Computed values

Within DD-PBE0 on HSE06 geometries, N on O's site next to Sn on Ga's site in InGaZnO4 in P2/m (Ga and Zn ordered in rows, charge +1, spin 1/2, on the O site with 2 Ga and 2 Zn at a mean 2.03 Å, about C1 symmetry) is found to have a total spin-up minus spin-down population of the Ga atoms of -0.01 electrons, a total spin-up minus spin-down population of the In atoms of 0.00 electrons, a total spin-up minus spin-down population of the N atoms of 0.83 electrons, a total spin-up minus spin-down population of the O atoms of 0.16 electrons, a total spin-up minus spin-down population of the Sn atoms of -0.01 electrons and a total spin-up minus spin-down population of the Zn atoms of 0.02 electrons. Within rev-vdW-DF2, the band of the bend of CH bonded to two C and Hf (mixed with the rock of CH3 bonded to N; the 2nd highest in wavenumber of 5 such; 2 modes per cell) at the reacting site before the step O-Hf(C5H5)(NMe2)2* → O-HfH(C5H5)(NMe2)* + MeN=CH2 (earlier: HfCp(NMe2)3 binds at O-H and loses NMe2 as HNMe2) on α-cristobalite SiO2(101) surface with 4.9 single silanol groups per nm² (A_cell = 1.6 nm²) (remark: such values missed their lab check in r2SCAN+rVV10) is found to have an intensity-weighted mean harmonic frequency of 1057 cm-1.